P42/nmc tetragonal HfO2, Sc on 6.25% of cation sites, compensating O vacancies on 1.56% of O sites, stress-free, one quasi-random Hf30Sc2O63 cell; PBEsol (remark: not checked against measurements); calculated band gap (counting any defect levels) 4.18 eV
BH2Cl* → BHCl* + H* on Ni(111); RPBE//rev-vdW-DF2 (remark: not checked against measurements); reaction energy (each species adsorbed separately) -0.37 eV
the reaction MoI2* + H* → MoI* + HI* on Mo(111); optB88-vdW//rev-vdW-DF2 (remark: the same calculation in rev-vdW-DF2 missed its lab check; a much lower path may exist; no saddle was found on the path); energy of the proposed path's top above the separately adsorbed reactants 2.99 eV
the gas-phase ion-pair formation e⁻ + TaCl4(OEt) → TaCl3(OEt)⁺ + Cl⁻ + e⁻; ωB97M-V//ωB97X-D3(BJ) (remark: not checked against measurements); thermochemical threshold energy at 0 K 6.66 eV
the gas-phase dissociation MoCp2(OH)2⁺ → MoCp(OH)2 + Cp⁺; ωB97M-V//ωB97X-D3(BJ) (remark: not checked against measurements; a ground state's spin is unsure); dissociation energy at 0 K 4.47 eV
polar orthorhombic (Pca21) ZrO2 with In on 6.25% of the cation sites and compensating vacancies on 1.56% of the O sites, stress-free, one quasi-random Zr30In2O63 cell, uniform polarization reversal through the tetragonal structure; LDA (remark: not checked against measurements); switching barrier 26.4 meV per formula unit; energy of the reversed state relative to the start, with the dopants left in place 1.3 meV per formula unit; spontaneous polarization (half the charge switched along c) 51.9 μC/cm²
gaseous CrOCl3⁺, singlet, cation of: trichlorooxochromium; PBE0-D3(BJ)//ωB97X-D3(BJ); electronic energy of the triplet relative to the singlet 1.08 eV
beta-silicon nitride, O_i-O_i complex, charge -1, spin 1/2, about C1 symmetry, nucleus: O with 2 Si at 1.59 to 1.79 Å, part of the defect, 2.64 Å from the atom with the most spin; HSE06; principal ¹⁷O hyperfine value (smallest in size) 0.42 MHz; principal ¹⁷O hyperfine value (middle in size) 0.66 MHz; principal ¹⁷O hyperfine value (largest in size) 1.17 MHz; core-polarization part of the isotropic ¹⁷O hyperfine coupling -0.59 MHz
amorphous InGaZnO4, In atom (bonded to 5 O at 2.09 to 2.22 Å), defect-free, quenched sample 5; LAK on r²SCAN geometries (remark: such values missed their lab check, which had only other elements; a learned potential made the glass); quadrupole coupling C_Q of ¹¹⁵In 270 MHz
SiO2 on 4H-SiC(0001) and (000-1) (model 4), O atom (bonded to 2 Si at 1.64 Å with an angle of 131°; 3.1 Å from the defect's centre; 0.9 Å into the amorphous SiO2 from the interface at the Si face (0001) of 4H-SiC) at a regular C-C bond with added H (charge 0; spin moment 1 μB; 1.0 Å into the 4H-SiC from the interface at the Si face (0001) of 4H-SiC) in a stack; r²SCAN ΔSCF on HSE06 geometries (remark: atoms' shifts narrowly missed their lab check; one small model of the interface; the mean of any spin-split line; the passivant doesn't stay bonded at the defect; the named bond stays whole, and another breaks); core-level O 1s binding-energy shift (relative to the same atom without the defect) 0.05 eV
gas-phase reaction IrCp(chd) + NH3 → Ir(NH2)(chd) + CpH, chd: 1,3-cyclohexadiene; transition-state theory on r²SCAN-D4//PBE0-D3(BJ) (remark: not checked against measurements; the saddle lies below the separated products; the barrier from the reactants' complex may be much higher); log10 of the rate per molecule in s⁻¹ under 100 Pa of the co-reactant (200 °C) -12.0; log10 of the rate per molecule in s⁻¹ under 100 Pa of the co-reactant (300 °C) -9.5; log10 of the rate per molecule in s⁻¹ under 100 Pa of the co-reactant (400 °C) -7.7
isolated Li atom on substrate-free 1H-MoS2 single layer with two side-by-side through-thickness S divacancies, where it lands, in a periodic sheet of 77 atoms; r²SCAN+rVV10; highest filled level relative to the vacuum (on the atom's side) -5.27 eV; lowest empty level relative to the vacuum (on the atom's side) -4.67 eV